Computed values

According to r2SCAN, Ni6In5Sn (R32) (+0.75% shear strain between [0001] and [1-100]) has a nearest-neighbor distance averaged over all atoms of 2.557 Å, a shortest center-to-vertex distance in the Sn coordination polyhedron of 2.576 Å and a d_max from Sn to its first coordination shell of 2.589 Å.

According to r2SCAN+rVV10, trichromium silicide (#223) (-1% (111) biaxial strain) has a calculated VBM–CBM gap of 0.00 eV. When unstrained Cr3Si (A15, Pm-3n) is measured, the band gap is 0 eV (metallic, no gap).